DFT results

Formula & System & Method & Remark & Result \\
\hline
SiH3(NMe2) on the adsorbate-free Ta(110) surface & coverage 0.81 per nm², intact & rev-vdW-DF2 & at best metastable, as a reacted form is lower in r2SCAN+rVV10 & min. d(Si–Ta), adsorbate Si to surface Ta 2.64 Å \\
adsorbed SiBrCl$_2$ on Si-terminated TaSi$_2$(10$\bar{1}$2) & - & rev-vdW-DF2 & some starts fell apart, so it may be short-lived & minimum bond length from adsorbed-species silicon to surface tantalum 2.58 Å; minimum bond length from adsorbed-species bromine to surface tantalum 2.96 Å; Cl–Si bond length in the adsorbate 2.10 Å; Si–Br bond length in the adsorbate 2.45 Å \\